Electrons in the conduction band of MgSc2HfO6 [No. 146] was studied in HSE06 + SOC, where its (S²σ/τ)_max at T = 300 K equals 35 ×10¹⁰ W/(m K² s), its (S²σ/τ)_max at T = 600 K equals 54 ×10¹⁰ W/(m K² s) and its (S²σ/τ)_max at T = 900 K equals 62 ×10¹⁰ W/(m K² s).
Electrons in Sr4RhTaO8 [Cmmm] was studied in HSE06 + SOC, where its (S²σ/τ)_max at T = 300 K equals 9.0 ×10¹⁰ W/(m K² s), its (S²σ/τ)_max at T = 600 K equals 17 ×10¹⁰ W/(m K² s) and its (S²σ/τ)_max at T = 900 K equals 25 ×10¹⁰ W/(m K² s).
Electrons in the conduction band of cubic ZnIn2S4 [No. 227] was studied in r2SCAN + SOC, where its (S²σ/τ)_max at T = 300 K equals 7.8 ×10¹⁰ W/(m K² s), its (S²σ/τ)_max at T = 600 K equals 25 ×10¹⁰ W/(m K² s) and its (S²σ/τ)_max at T = 900 K equals 47 ×10¹⁰ W/(m K² s).
Hole-type charge carriers in stannite Cu2ZnSiS4 was studied in HSE06 + SOC, where its max. power factor/τ (Seebeck magnitude ≥ 100 μV/K, T = 300 K) equals 11 ×10¹⁰ W/(m K² s).